Al–Mn pair (neutral atoms, isolated), most stable electronic state found, E = 0 for the dissociated atoms by scalar-relativistic ωB97M-V (remark: not checked against measurements) → interaction energy at a separation of 0.45 Å 909.1 eV, interaction energy at a separation of 0.5 Å 670.8 eV, interaction energy at a separation of 0.6 Å 393.0 eV, interaction energy at a separation of 0.7 Å 248.0 eV, interaction energy at a separation of 0.8 Å 159.1 eV, interaction energy at a separation of 0.9 Å 99.49 eV